* NaCl-type HgTe: DFT (r2SCAN) electronic density of states near the Fermi level (within about 0.2 eV) 0.589 states/eV per atom, average v_F 7.255 10⁵ m/s
* ordered GaTe₀.₅Se₀.₂₅S₀.₂₅ [P3m1], biaxially strained by +1.2% in the (0001) plane: PBE+D3(BJ) average volume per atom 26.8 Å^3/atom